Computed values

PBEsol+DMFT gives TaRh2 (Pnma) a largest lasting magnetic moment of any d shell in the paramagnetic regime of 0.054 Bohr magnetons, a max. instantaneous d moment of 1.249 Bohr magnetons and a quasiparticle mass renormalisation of 1.082.
PBEsol+DMFT gives PdCo<sub>6</sub> (I4/mmm, no. 139) a largest lasting magnetic moment of any d shell in the paramagnetic regime of 1.211 Bohr magnetons, a max. instantaneous d moment of 1.752 Bohr magnetons and a quasiparticle mass renormalisation of 2.885.
PBEsol+DMFT gives Cu<sub>2</sub>Co<sub>3</sub>(10-11) (R-3m, no. 166) (6.4 Å thin film) a largest lasting magnetic moment of any d shell in the paramagnetic regime of 1.468 Bohr magnetons, a max. instantaneous d moment of 1.819 Bohr magnetons and a quasiparticle mass renormalisation of 3.566.
PBEsol+DMFT predicts that V3Ag2SbS6 (P31m) has a largest lasting magnetic moment of any d shell in the paramagnetic regime of 0.257 Bohr magnetons and a max. instantaneous d moment of 1.820 Bohr magnetons.